According to r²SCAN, interstitial Fe in alpha-Si3N4 in P31c has a distance between Fe and its nearest neighbor N in the +2 charge state of 2.24 Å, a distance between Fe and its nearest neighbor N in the +1 charge state of 2.30 Å, a distance between Fe and its nearest neighbor N in the 0 charge state of 2.11 Å, a distance between Fe and its nearest neighbor N in the -2 charge state of 2.01 Å, a distance between Fe and its nearest neighbor N in the -3 charge state of 2.18 Å and a distance between Fe and its nearest neighbor Si in the -4 charge state of 2.12 Å.

At the r²SCAN level, substitutional iron on the aluminum site in GaAl7N8 in Cm, No. 8 (atomically ordered alloy, substitution at the 2a Wyckoff site, 4 neighbouring N atoms, average site–N distance 1.90 Å) shows a distance between Fe and its nearest neighbor N in the -1 charge state of 2.03 Å and a magnitude of the Fe displacement from its lattice site for defect charge -1 of 0.02 Å.

According to HSE06, substitutional iron on the indium site in wurtzite indium nitride in P63mc, No. 186 has a distance between Fe and its nearest neighbor N in the 0 charge state of 2.00 Å and a magnitude of the Fe displacement from its lattice site for defect charge 0 of 0.01 Å.

At the r²SCAN level, substitutional iron on the aluminum site in InAl7N8 in Cm, No. 8 (atomically ordered alloy, substitution at the 2a Wyckoff site, 4 neighbouring N atoms, average site–N distance 1.91 Å) shows a distance between Fe and its nearest neighbor N in the -1 charge state of 2.04 Å and a magnitude of the Fe displacement from its lattice site for defect charge -1 of 0.03 Å.